| crystal | space group | case | theory | remark | result |
|---|---|---|---|---|---|
| Ag1 Ca1 Cl1 Te1 | #166 | - | PET-OMat-S+D3(BJ) (machine-learned potential) | - | modulus of rigidity (Hill average) 11.68 GPa; Young's modulus (Voigt–Reuss–Hill average) 32.27 GPa; elastic stiffness constant C11 66.09 GPa; elastic stiffness constant C12 38.26 GPa; elastic stiffness constant C13 36.80 GPa; elastic stiffness constant C33 53.91 GPa |
| As2 Ga2 In1 P1 | #8 | - | PET-OMAD-S (machine-learned potential) | without LO-TO splitting | highest phonon wavenumber at q = 0 (without LO–TO splitting) 343 cm-1 |
| Bi4SOSe2Cl4 | Cm | +1.5% uniaxial strain along [001] | r2SCAN+D3(BJ) | - | a-axis lattice constant 22.88 Å; b-axis length 3.938 Å; lattice parameter c 7.644 Å; volumetric mass density 6.005 g/cm^3; average nearest-neighbor distance ⟨d_NN⟩ 2.609 Å; distance from bismuth to the closest atom in its first coordination shell 2.189 Å |
| Ba1 Cl1 Sb1 Sr1 | #160 | - | DFT-PBEsol | - | E_form -1.59 eV per atom |